DFT results

r²SCAN run on YLiGa [C2/m] finished: bulk modulus = 52 GPa
SevenNet-0+D3(BJ) (machine-learned potential) run on Bi2InGaC2O2 [P3m1], on the lattice of Y2InGaC2O2 finished: bulk modulus = 197 GPa
HSE run on TiIn7 [Fm-3m] finished: bulk modulus = 57 GPa
PET-OMat-S (machine-learned potential) run on MoCu3S4 [P-43m] finished: bulk modulus = 45 GPa
GGA-PBEsol run on BaPd3Ge [Imma] finished: bulk modulus = 88 GPa
r²SCAN run on CdRuNi2C [P4/mmm] finished: bulk modulus = 218 GPa
PET-OMat-S (machine-learned potential) run on Sr6FeCoC8 [P-1] finished: bulk modulus = 51 GPa
PET-MAD-S 1.6 (machine-learned potential) run on KCd2F5 [Immm] finished: bulk modulus = 65 GPa
MACE-MPA-0 (machine-learned potential) run on IrNi7 [Fm-3m] finished: bulk modulus = 232 GPa
HSE run on WRh3 [Pm-3m] finished: bulk modulus = 327 GPa
MACE-MPA-0 (machine-learned potential) run on LaInGeN2O2 [P3m1] (remark: doubtful: the cell is unstable against strain in DFT) finished: bulk modulus = 105 GPa
SevenNet-0 (machine-learned potential) run on InAl3O6 [C2/m] finished: bulk modulus = 139 GPa
EAM (force field) run on PtCo3Ni [R3m] finished: bulk modulus = 182 GPa
r²SCAN run on RuPt4NiSi4 [Amm2] finished: bulk modulus = 206 GPa
GGA-PBEsol run on TiAgCo2 [P4/mmm] finished: bulk modulus = 194 GPa
PET-OMAD-S (machine-learned potential) run on Mg3YTe4 [Cmmm] finished: bulk modulus = 51 GPa